Simulation summary

- TiF4 adsorbed on Al-terminated γ-TiAl(110) precovered with 3.7 CH3CH(CH2)CH3 per nm², surface cell area 1.37 nm²: rev-vdW-DF2 (remark: the surface itself rearranges; may include a further rebuilding of the surface) shortest Ti(adsorbate)–Ti(surface) bond length 2.64 Å, d_min(Ti–Al), adsorbate Ti to surface Al 2.79 Å, d_min(F–Al), adsorbate F to surface Al 1.85 Å, longest titanium-fluorine bond length in the adsorbate 1.99 Å